First-principles data

According to MS-B86bl, CsRbBa2P2 (P-4m2) has a harmonic mean of the directional hole effective masses of 1.192 m0. According to DFT (r2SCAN), Ti2CN (C2/m) (+3% uniaxial strain along [100], other dimensions held) has a density of states within about 0.2 eV of the Fermi energy of 0.326 states/eV per atom, a strain-induced change in total energy of 14.24 meV atom⁻¹ and a tension-positive uniaxial stress of 15.51 GPa. At the hybrid DFT (HSE06) level, H2Zn2O3 (P-3m1) shows a theoretical bandgap of 3.35 eV. At the AM05 level, hexagonal zinc telluride (P63mc, no. 186) (+2% uniaxial strain along [11-20], other dimensions held) shows a harmonic mean of the directional hole effective masses of 0.231 m0, a strain-induced change in total energy of 2.707 meV atom⁻¹ and a tension-positive uniaxial stress of 1.555 GPa. As measured, unstrained ZnTe (zinc blende, F-43m) has a hole mass of 0.6 m_e (single value). According to TPSS, LaCsSeTe (R3m) has a CBM effective mass of 0.59 m0. At the AM05 level, tetragonal In4NSb3 (I-42m, no. 121) shows a formation enthalpy of 0.02 eV atom⁻¹. According to PET-OMat-S (machine-learned potential), Lu2IrCo (P4/mmm) has a C44 of 57.40 GPa, a Poisson's ratio νH in the Hill approximation of 0.298, a longitudinal sound speed in the polycrystalline material of 3.801 km s⁻¹, a speed of sound (shear waves, polycrystal) of 2.039 km s⁻¹ and a ΘD (elastic) of 257.7 K. According to DFT (r2SCAN), tetragonal CaPtGa6 (P4/mmm, no. 123) has a formation enthalpy of -0.52 eV atom⁻¹.